First-principles data

[PBEsol on rescaled r²SCAN geometries] Cu (space group Fm-3m, no. 225), pair of substitutional magnesium (replacing copper) and interstitial oxygen atoms, 108-atom host supercell (remark: not checked against measurements): binding energy of the lowest-energy configuration found (positive = attractive) = 0.750 eV
[PBEsol on rescaled r²SCAN geometries] Al (space group Fm-3m, no. 225), pair of substitutional ruthenium (replacing aluminum) and interstitial hydrogen atoms, 108-site supercell, pair separation 4.41 Å, 1 common host neighbor, H coordinated by 4 Al (remark: not checked against measurements; takes r2SCAN's k-mesh correction, which is too large for this functional): binding energy (positive for attraction) = -0.008 eV